Simulation summary

Q: What does HSE06 ΔSCF on r2SCAN geometries give for a Ga atom (neighbours O at 1.81, 1.83 and 1.88 Å; H at 1.65 Å; nearest metal Ga at 3.11 Å; 1.65 Å from the defect) at an O vacancy holding one H (charge +1; as H on metal; the missing O was bonded to 3 In and 1 Ga; nearest metals Ga at 1.9 Å, In at 2.2 Å, In at 2.4 Å, In at 2.6 Å and Zn at 3.3 Å) in amorphous InGaZnO4 of low density (5.53 g/cm³) (remark: not checked against measurements; a learned potential made the glass; includes a lasting rearrangement of the glass; without the cell's charged background, about 0.2 eV higher per unit of positive charge)?
A: The XPS chemical shift ΔE_b of the Ga 2p level relative to its mean in the defect-free film is -0.09 eV.